Calculated properties

[Boltzmann equation in r2SCAN, with W's mass set to 96] double perovskite tricalcium tungstate, temperature: 300, mass of: W, mass: 96.0: orientation-averaged phonon thermal conductivity at 300 K from the Boltzmann transport equation using r²SCAN and a modified mass for one element = 2.47 W/(m·K), lattice thermal conductivity along the most conductive direction at 300 K (BTE, r2SCAN, atomic mass of one element changed) = 2.60 W/(m·K), minimum over directions of the lattice thermal conductivity κ_l at 300 K from r2SCAN Boltzmann transport with mass substitution on one element = 2.24 W/(m·K), κ_lat anisotropy ratio (max/min) at 300 K from the r2SCAN phonon BTE with mass substitution on a single element = 1.16, isotopically pure average lattice thermal conductivity at 300 K (r2SCAN, BTE, one element's mass changed) = 2.47 W/(m·K), average phonon linewidth-to-frequency ratio at 300 K from the r2SCAN Boltzmann transport equation with the mass of one element modified = 4.20 %
[Boltzmann equation in r2SCAN, with Pd's mass set to 24.3] MgPdF6 (space group R-3), temperature: 300, mass of: Pd, mass: 24.3: orientation-averaged phonon thermal conductivity at 300 K from the Boltzmann transport equation using r²SCAN and a modified mass for one element = 9.41 W/(m·K), lattice thermal conductivity along the most conductive direction at 300 K (BTE, r2SCAN, atomic mass of one element changed) = 12.02 W/(m·K), minimum over directions of the lattice thermal conductivity κ_l at 300 K from r2SCAN Boltzmann transport with mass substitution on one element = 8.10 W/(m·K), κ_lat anisotropy ratio (max/min) at 300 K from the r2SCAN phonon BTE with mass substitution on a single element = 1.48, isotopically pure average lattice thermal conductivity at 300 K (r2SCAN, BTE, one element's mass changed) = 9.45 W/(m·K), average phonon linewidth-to-frequency ratio at 300 K from the r2SCAN Boltzmann transport equation with the mass of one element modified = 1.83 %